formula & system & functional & remark & segregation energy from a substitutional site in bulk TiSi2 (negative if bound) (most stable site) [eV] \\
\hline
S substitution for Ti at the (131) TB of C54 TiSi$_{2}$ & one solute atom per 0.73 nm², with a the shortest axis and c the longest & r2SCAN & not checked against measurements; the solute relaxes over 1 Å off that site & -0.79 \\